Simulation summary

When the etch step *CoBr + *Br → CoBr2(g) (the Co is an adatom, and takes Br from the terrace) on Co(0001) with 1.2 Br per nm² on its terrace (0.84 nm² cell) is calculated with RPBE//r2SCAN+rVV10 (remark: not checked against measurements; the open-shell product is less sure), the overall reaction energy to the desorbed products is 2.00 eV and the E_des(product) is 1.86 eV.